{"formula": "indium phosphide", "case": "boron-for-indium substitution, neutral, 1e20 defects/cm³", "xc": "r²SCAN + T-matrix and Boltzmann transport", "remark": "this method missed its lab check", "⟨τph-def⁻¹⟩ at 0.5 THz (mass difference only) [ns⁻¹]": 0.040, "⟨τph-def⁻¹⟩ at 1 THz (mass difference only) [ns⁻¹]": 0.69, "⟨τph-def⁻¹⟩ at 1.5 THz (mass difference only) [ns⁻¹]": 4.2, "⟨τph-def⁻¹⟩ at 2 THz (mass difference only) [ns⁻¹]": 17, "⟨τph-def⁻¹⟩ at 3 THz (mass difference only) [ns⁻¹]": 95}
{"formula": "the gas-phase protolysis RhCp(CO)2 + HI → RhI(CO)2 + CpH", "xc": "ωB97X-D3(BJ)", "Rh–I internuclear separation for the new bond in the first-listed product [Å]": 2.53, "Mayer bond order (MBO) of the newly formed Rh–I bond in the first product": 0.92, "q_Hirshfeld(Rh) in product 1 [e]": 0.21, "length of the new hydrogen–carbon bond in the second reaction product [Å]": 1.11, "Mayer's bond order for the new hydrogen-carbon bond in the second-listed product": 0.92}
{"formula": "L12 Ir3Sc", "sg": "Pm-3m, cubic", "case": "r2SCAN structure", "xc": "r²SCAN with spin–orbit coupling", "ballistic conductance per unit area across the (001) plane [×10¹⁵ S/m²]": 1.06, "ballistic conductance per unit area across the (110) plane [×10¹⁵ S/m²]": 1.07, "ballistic conductance per unit area across the (111) plane [×10¹⁵ S/m²]": 1.07}
{"formula": "bare Mo(110) surface", "case": "surface Mo atom (bonded to 10 Mo, and to W and Cl of the adsorbate; level with the adsorbate-free surface's top heavy atom; one of 2 alike) beside the adsorbed product of the step WCl5 → WCl4* + Cl*, coverage 0.89 per nm²", "xc": "PBEsol ΔSCF on r²SCAN+rVV10 geometries", "remark": "its lab check passed, but had no case like this; the product may have lower forms", "Mo 3d5/2 core-level binding energy (CLBE, Fermi-level reference, aligned to one measured peak) [eV]": 227.67, "ΔEB(Mo 3d5/2) relative to the substrate line [eV]": -0.23}
{"formula": "gaseous HfHF2", "case": "name: difluorohydridohafnium", "xc": "ωB97M-V without VV10//ωB97X-D3(BJ)", "remark": "not checked against measurements", "isotropic static electronic polarizability [Å3]": 7.40}
{"formula": "molybdenum disilicide", "sg": "I4/mmm, tetragonal", "case": "fluorine displaced off-center from the molybdenum lattice site", "xc": "r²SCAN", "remark": "not checked against measurements", "formation energy above that of the most favorable F site, at the Mo-rich extreme where the formation energy of a native defect falls to zero [eV]": 5.07, "formation energy above that of the most favorable F site, at the Si-rich extreme where the formation energy of a native defect falls to zero [eV]": 0.00, "ΔEf relative to the most stable F site (midpoint chemical potentials) [eV]": 0.64}
{"formula": "ligand exchange [Co(H2O)6]²⁺ + C2H2O2S²⁻ ⇄ [Co(C2H2O2S)(H2O)4]⁰ + 2 H2O in aqueous medium", "case": "ligand, in any protonation state: thioglycolate", "xc": "PBE0-D3(BJ)/SMD//B3LYP-D4 with 12 explicit outer waters", "remark": "the same calculation in ωB97M-V/SMD missed its lab check; the method's mean absolute error on like measurements is 2.2 log units", "base-10 logarithm of the binding constant K at 25 °C": 10.9}
{"formula": "Cl replacing Ni at the Σ7 (321) symmetric tilt boundary about [-111] in CsCl-type NiAl", "case": "one solute atom per 0.92 nm²", "xc": "RPBE", "remark": "not checked against measurements; the solute relaxes over 1 Å off that site", "minimum segregation energy over all sites, relative to a substitutional site in bulk NiAl (negative if bound) [eV]": -1.27}
{"formula": "hydroxylated α-Al2O3(0001), with 15.3 bridging OH per nm²", "case": "band of the bend of OH bonded to two Al (the 4th highest in wavenumber of 4 such; 3 modes per cell) at the reacting site after the step O-H* + Hf(MeCp)2Me(OMe) → O-Hf(MeCp)2(OMe)* + CH4, 1.4 nm² cell", "xc": "rev-vdW-DF2", "remark": "such values missed their lab check in r2SCAN+rVV10; the product may have lower forms; less sure, as it couples to atoms that were held", "intensity-weighted average harmonic wavenumber [1/cm]": 613}
{"formula": "gaseous Hf(SiMe3)(OMe)3⁺", "case": "doublet, cation of: trimethoxo(trimethylsilyl)hafnium", "xc": "ωB97X-D3(BJ)", "Hf Hirshfeld charge [e]": 0.88, "Hirshfeld charge on the trimethylsilyl ligand [e]": 0.49, "Hirshfeld partial charge of each methoxide ligand [e]": -0.12, "spin population (Hirshfeld) of the hafnium atom": 0.37, "Hirshfeld spin population on the trimethylsilyl ligand": 0.62, "net Hirshfeld spin per methoxy fragment": 0}
{"formula": "gas-phase ligand-exchange reaction GaF3 + AlCl3 → GaClF2 + AlCl2F", "xc": "ωB97X-D3(BJ)", "Ga–Cl internuclear separation for the new bond in the first-listed product [Å]": 2.09, "Mayer bond order (MBO) of the newly formed Ga–Cl bond in the first product": 1.22, "q_Hirshfeld(Ga) in product 1 [e]": 0.72, "length of the new aluminum–fluorine bond in the second reaction product [Å]": 1.64, "Mayer's bond order for the new aluminum-fluorine bond in the second-listed product": 1.15, "Hirshfeld partial charge q(Al) in the second product [e]": 0.64}
{"formula": "gaseous Cu(PF3)", "case": "name: (trifluorophosphine)copper", "xc": "r²SCAN-D4//ωB97X-D3(BJ)", "remark": "not checked against measurements", "vertical ionization energy [eV]": 6.92, "adiabatic IE [eV]": 6.74, "VEA [eV]": 0.53, "electron affinity (adiabatic) [eV]": 1.40, "anion vertical detachment energy [eV]": 1.84}